Computed values

Compound, Symmetry, System, Theory, Remark, Marcus capture barrier (electron capture at charge 0) [eV]
beta-Si3N4, P63/m, "B on Si's site next to a vacancy of N, on the N site with 3 Si neighbours at a mean 1.73 Å, net spin 0 μB at charge 0 and 1 μB at charge -1", HISS, "one charge is never the lowest (negative U); such barriers missed their lab check, and real ones can be far lower", 0.02